Simulation summary

4H-SiC, B-H pair (B(C)–H(i)), 4H polytype, charge 0, on the C site with 4 Si at 1.89 Å, atom: B with 1 H at 1.18 Å and 4 Si at 1.94 to 2.03 Å, part of the defect
functional: PBEsol ΔSCF on r²SCAN geometries
remark: such values missed their lab check, which had only other elements
B 1s core-level binding energy shift relative to substitutional B on the Si site in charge state -1: -1.87 eV

α-quartz SiO2(0001) with 9.7 geminal silanols per nm², B atom (bonded to 3 Cl, and to O of the surface) of intact adsorbed BCl3, coverage 0.70 per nm²
functional: PBEsol ΔSCF on r²SCAN+rVV10 geometries
remark: not checked against measurements
B 1s CLS relative to B coordinated to 3 Cl in an isolated BCl3 molecule: -1.18 eV

surface-hydroxylated (0001) α-Al2O3 (areal density of bridging OH = 15.3 nm⁻²), B atom (in BCl; bonded to Cl, and to 2 O of the surface) of the adsorbed product of the step O-H* + O-BCl2* → (O)2BCl* + HCl (earlier: BCl3 binds at O-H and loses Cl as HCl), coverage 0.73 per nm²
functional: HSE06 ΔSCF on r²SCAN+rVV10 geometries
remark: not checked against measurements; the product may have lower forms
B 1s CLS relative to B coordinated to 3 Cl in an isolated BCl3 molecule: -3.32 eV

h-BN (space group P63/mmc, hexagonal), vacant B site, at the measured lattice, charge -3, atom: B with 3 N at 1.39 to 1.48 Å, 3.4 Å from the defect
functional: PBEsol ΔSCF on r²SCAN geometries
remark: such values missed their lab check, which had only other elements
B 1s core-level shift (CLS) referenced to the ideal bulk crystal: -2.80 eV

hydroxylated monoclinic ZrO2(-111), with 4.5 bridging OH per nm², B atom (in B2H6; bonded to 3 H, and to O of the surface) of reacted B2H6 (rearranged), coverage 0.75 per nm²
functional: r²SCAN ΔSCF on r²SCAN+rVV10 geometries
remark: not checked against measurements; other products may be lower
B 1s CLS vs. the B site with 4 H and one B as bonded neighbors in gas-phase B2H6: -1.63 eV
B 1s BE shift due to initial-state effects (ref. B bound to 4 H and B in B2H6 vapour): 0.35 eV
ΔBE_final-state(B 1s) vs. B bonded to 4 H and B in B2H6(g): -1.98 eV

diamond cubic Si (space group Fd-3m), B on Si's site next to Ge on Si's site, charge -1, atom: B with 3 Si at 2.07 Å and 1 Ge at 2.15 Å, part of the defect
functional: PBEsol ΔSCF on r²SCAN geometries
remark: such values missed their lab check, which had only other elements; one k-point can split like atoms by about 0.3 eV
B 1s core-level binding energy shift relative to substitutional B on the Si site in charge state -1: 0.08 eV

cubic BAs (space group F-43m, cubic), As-on-B antisite defect, charge +2, atom: B with 4 As at 2.05 to 2.07 Å, 3.4 Å from the defect
functional: PBEsol ΔSCF on r²SCAN geometries
remark: such values missed their lab check, which had only other elements
B 1s core-level shift (CLS) referenced to the ideal bulk crystal: 0.84 eV

beta-Si3N4 (space group P63/m, hexagonal), B-P pair (B(Si)–P(Si)), charge 0, atom: B with 4 N at 1.56 to 1.77 Å, part of the defect
functional: r²SCAN ΔSCF
remark: such values missed their lab check, which had only other elements
B 1s core-level binding energy shift relative to substitutional B on the Si site in charge state -1: 0.78 eV
B 1s BE shift due to initial-state effects, relative to the B-on-Si defect at q = -1: 0.81 eV
final-state screening term in ΔEB(B 1s) relative to B_Si(q = -1): -0.03 eV

distorted, bare (100) slab of cubic TaN, B atom (in B2H6; bonded to 3 H, and to N and Ta of the surface) of reacted B2H6 (rearranged), coverage 0.65 per nm²
functional: RPBE ΔSCF on r²SCAN+rVV10 geometries
remark: not checked against measurements; the thin slab distorts; the surface is metastable, as it has a lower form; the slab is probably too thin, so it may be 0.4 eV off; other products may be lower
vacuum-referenced B 1s binding-energy shift (work function of the adsorbate-free surface added) vs. gas-phase B2H6 (B bonded to 4 H and B): -2.94 eV

pristine W(110), B atom (in BH2; bonded to 2 H, and to 4 W of the surface) of reacted B2H6 (split into BH3 (on W), BH2 (on W) and H (on W)), coverage 0.88 per nm²
functional: RPBE ΔSCF on r²SCAN+rVV10 geometries
remark: not checked against measurements; other products may be lower
vacuum-referenced B 1s binding-energy shift (work function of the adsorbate-free surface added) vs. gas-phase B2H6 (B bonded to 4 H and B): -3.80 eV

Ge, B-H pair (B(Ge)–H(i)), at the measured lattice, charge 0, atom: B with 1 H at 1.31 Å and 3 Ge at 2.12 to 2.13 Å, part of the defect
functional: r²SCAN ΔSCF
remark: such values missed their lab check, which had only other elements; one k-point can split like atoms by about 0.3 eV; less sure, as charge may have moved towards the hole
B 1s core-level binding energy shift relative to substitutional B on the Ge site in charge state -1: 0.38 eV
final-state screening term in ΔEB(B 1s) relative to B_Ge(q = -1): 0.04 eV

AlN, B-O pair (B(Al)–O(N)), charge -1, atom: B with 3 N at 1.66 to 1.69 Å and 2 Al at 2.19 to 2.20 Å, part of the defect
functional: r²SCAN ΔSCF
remark: such values missed their lab check, which had only other elements
B 1s core-level binding energy shift relative to substitutional B on the Al site in charge state 0: -3.17 eV
B 1s BE shift due to initial-state effects, relative to the B-on-Al defect at q = 0: -2.74 eV
final-state screening term in ΔEB(B 1s) relative to B_Al(q = 0): -0.43 eV

half-monolayer (2×1) phase of O in triply coordinated sites on Mo(110), B atom (in BH2; bonded to 2 H, and to O of the surface) of reacted B2H6 (split into B2H5 (on Mo and O) and H (on Mo)), coverage 0.89 per nm²
functional: PBEsol ΔSCF on r²SCAN+rVV10 geometries
remark: not checked against measurements; other products may be lower
vacuum-referenced B 1s binding-energy shift (work function of the adsorbate-free surface added) vs. gas-phase B2H6 (B bonded to 4 H and B): -1.95 eV

bare NiSi(010), in the setting Pnma, whose b is the shortest axis, B atom (in B2H5; bonded to 4 H and B) of reacted B2H6 (split into B2H5 (on Ni and Si) and H (on Si)), coverage 0.89 per nm²
functional: PBEsol ΔSCF on r²SCAN+rVV10 geometries
remark: not checked against measurements; the thin slab distorts; the surface is metastable, as it has a lower form; other products may be lower
vacuum-referenced B 1s binding-energy shift (work function of the adsorbate-free surface added) vs. gas-phase B2H6 (B bonded to 4 H and B): -2.91 eV

GaAs, B-H pair (B(Ga)–H(i)), charge -1, atom: B with 1 H at 1.20 Å and 3 As at 2.13 Å, part of the defect
functional: HSE06 ΔSCF on r²SCAN geometries
remark: such values missed their lab check, which had only other elements; one k-point can split like atoms by about 0.3 eV
B 1s core-level binding energy shift relative to substitutional B on the Ga site in charge state 0: -1.28 eV

zinc-blende SiGe (space group F-43m), B on Ge's site next to interstitial O, an ordered alloy, charge -1, atom: B with 1 O at 1.41 Å and 3 Si at 2.09 Å, part of the defect
functional: HSE06 ΔSCF on r²SCAN geometries
remark: such values missed their lab check, which had only other elements; one k-point can split like atoms by about 0.3 eV
B 1s core-level binding energy shift relative to substitutional B on the Ge site in charge state -1: 0.76 eV

Ir(111) slab with a p(2×2) array of O adatoms in threefold fcc positions (¼ monolayer), B atom (bonded to 3 H, and to 3 Ir of the surface) of intact adsorbed BH3, coverage 0.98 per nm²
functional: r²SCAN ΔSCF on r²SCAN+rVV10 geometries
remark: not checked against measurements; at best metastable, as a reacted form is lower
work-function-corrected B 1s binding energy shift vs. B with 3 bonded H neighbours in BH3 vapour (Φ of the adsorbate-free surface added): -3.08 eV
initial-state B 1s binding energy shift (vs. B bound to 3 H in gaseous BH3, work function of the adsorbate-free surface added): 1.76 eV
B 1s binding-energy shift due to final-state effects, relative to boron bonded to 3 hydrogen atoms in gaseous BH3, after adding the work function of the surface without adsorbates: -4.84 eV

GaN, B-H pair (B(Ga)–H(i)), charge +1, atom: B with 3 N at 1.52 Å, part of the defect
functional: HSE06 ΔSCF on r²SCAN geometries
remark: such values missed their lab check, which had only other elements
B 1s core-level binding energy shift relative to substitutional B on the Ga site in charge state 0: 0.43 eV

Si2N2O (space group Cmc21), B on Si's site next to a vacancy of O, charge -1, atom: B with 3 N at 1.49 to 1.50 Å, part of the defect
functional: PBEsol ΔSCF on r²SCAN geometries
remark: such values missed their lab check, which had only other elements
B 1s core-level binding energy shift relative to substitutional B on the Si site in charge state -1: -0.52 eV

clean RuAl(110), B atom (in B2H4; bonded to 2 H and B, and to 2 Ru of the surface) of reacted B2H6 (split into B2H4 (on Ru) and 2 × H (on Ru)), coverage 1.00 per nm²
functional: PBEsol ΔSCF on r²SCAN+rVV10 geometries
remark: not checked against measurements; other products may be lower
vacuum-referenced B 1s binding-energy shift (work function of the adsorbate-free surface added) vs. gas-phase B2H6 (B bonded to 4 H and B): -2.58 eV

clean amorphous InGaZnO4 surface, B atom (in BCl2; bonded to 2 Cl, and to O of the surface) of reacted BCl3 (split into BCl2 (on O and Zn) and Cl (on Ga)), coverage 0.86 per nm²
functional: PBEsol ΔSCF on r²SCAN+rVV10 geometries
remark: not checked against measurements; one small patch, and a learned potential made the glass; other products may be lower
B 1s CLS relative to B coordinated to 3 Cl in an isolated BCl3 molecule: -1.17 eV

pristine Ru(0001), B atom (in B2H5; bonded to 3 H and B, and to 2 Ru of the surface) of reacted B2H6 (split into B2H5 (on Ru) and H (on Ru)), coverage 0.99 per nm²
functional: PBEsol ΔSCF on r²SCAN+rVV10 geometries
remark: not checked against measurements; other products may be lower
vacuum-referenced B 1s binding-energy shift (work function of the adsorbate-free surface added) vs. gas-phase B2H6 (B bonded to 4 H and B): -2.62 eV

pristine Al(111), B atom (bonded to 3 Cl, and to Al of the surface) of intact adsorbed BCl3, coverage 0.91 per nm²
functional: RPBE ΔSCF on r²SCAN+rVV10 geometries
remark: not checked against measurements
work-function-corrected B 1s binding energy shift vs. B with 3 bonded Cl neighbours in BCl3 vapour (Φ of the adsorbate-free surface added): -4.68 eV

bare monoclinic HfO2(-111), B atom (in B2H6; bonded to 3 H, and to O of the surface) of reacted B2H6 (rearranged), coverage 0.76 per nm²
functional: PBEsol ΔSCF on r²SCAN+rVV10 geometries
remark: not checked against measurements; other products may be lower
B 1s CLS vs. the B site with 4 H and one B as bonded neighbors in gas-phase B2H6: -1.18 eV

pristine C54 TiSi2(001), B atom (bonded to 3 Cl, and to Si of the surface) of intact adsorbed BCl3, coverage 0.64 per nm²
functional: RPBE ΔSCF on r²SCAN+rVV10 geometries
remark: not checked against measurements; the thin slab distorts; the surface is metastable, as it has a lower form
work-function-corrected B 1s binding energy shift vs. B with 3 bonded Cl neighbours in BCl3 vapour (Φ of the adsorbate-free surface added): -4.56 eV

hydroxylated wurtzite ZnO(0001) with a bridging OH density of 5.6 × 10¹⁴ cm⁻², B atom (in BCl; bonded to Cl, and to 2 O of the surface) of reacted BCl3 (split into BCl (on O) and 2 × Cl (on Zn)), coverage 0.92 per nm²
functional: r²SCAN ΔSCF on r²SCAN+rVV10 geometries
remark: not checked against measurements; the slab has an unscreened polarization field; other products may be lower
B 1s CLS relative to B coordinated to 3 Cl in an isolated BCl3 molecule: -4.17 eV
initial-state B 1s chemical shift referenced to B bonded to 3 Cl atoms in the free BCl3 molecule: -3.51 eV
screening term in ΔEB(B 1s) relative to B bound to 3 Cl in BCl3(g): -0.66 eV